formula; symmetry; system; method; remark; result
Ca3Pt2Ge3; Cmcm; neutral missing platinum atom; DFT-PBEsol; -; net magnetic moment of the vacancy supercell relative to the pristine supercell 0.00 μ_B
YCu4In; F-43m; interstitial H; DFT (r2SCAN); -; "binding energy of an extra hydrogen atom to the host lattice -0.56 eV; change in cell volume induced by one extra hydrogen atom 5.1 Å³; net spin moment change of the simulation cell after inserting one hydrogen atom 0.00 μ_B"
RbFeBP2O8(OH); P21/c; -; r2SCAN+U; -; "maximum local magnetic moment 4.04 μ_B; magnetization 0.00 T; ferromagnetic stabilization energy relative to the lowest competing magnetic order -13 meV per magnetic atom"
TbSbTe; P4/nmm; -; r2SCAN+rVV10; -; "crystallographic density D_x 8.10 g/cm^3; energy above the convex hull of competing phases -91 meV atom⁻¹; Fermi-level density of states 0.18 per eV per atom"
HfCoGa; P-62m; -; DFT (r2SCAN); the magnetic order is undecided; "maximum local magnetic moment 0.90 μ_B; magnetization 0.07 T; magnitude of the spin polarization at the Fermi level 0.00 %"
Ag4BiZn7In4Te16; I-4; -; HSEsol; -; formation energy from the elements -0.38 eV atom⁻¹
(001)-oriented Hf6Zr3N surface; Cmc2_1; -; DFT (r2SCAN); -; specific surface energy 2.03 J m⁻²
(211)-oriented MnPtZn2 surface; Fm-3m; -; DFT (r2SCAN); -; work function φ 4.36 eV
MgCdO2; R-3m; -; hybrid DFT (HSE06); -; "theoretical direct gap E_g^dir 3.44 eV; theoretical band gap with SOC 2.95 eV; crystallographic density D_x 6.27 g/cm^3; energy above the convex hull of competing phases 60 meV atom⁻¹"
CaCu2Si; P63/mmc; (0001) surface; DFT (r2SCAN); -; work function φ 2.70 eV
(201)-oriented Nb36GaSi23 surface; Pmm2; -; DFT (r2SCAN); -; specific surface energy 2.37 J m⁻²
Zr4Rh2N; Fd-3m; -; DFT (r2SCAN); -; "γ (most stable face and termination) 1.66 J m⁻²; work function of the most stable termination of the lowest-energy surface 2.96 eV"
Sc5Sb2; Cmcm; -; r2SCAN+rVV10; -; "elongation of the Wulff shape 1.01; flatness of the crystal's equilibrium form 1.123; area-weighted mean surface energy from the Wulff construction 1.18 J m⁻²; energy of formation for a particle 5 nanometres in size -0.539 eV atom⁻¹; degree of sphericity of the equilibrium crystal habit 0.91"
KAgTe; P4/nmm; -; DFT (r2SCAN); -; formation energy from the elements -0.75 eV atom⁻¹
(211)-oriented CaMg7Ga16Si8As32 surface; I-42m; -; DFT (r2SCAN); perhaps lowered by a distortion; specific surface energy 0.83 J m⁻²
Mg3RuO6; R-3; (01-12) surface, slab: large; DFT (r2SCAN); -; ΔE_H* (r2SCAN) -2.41 eV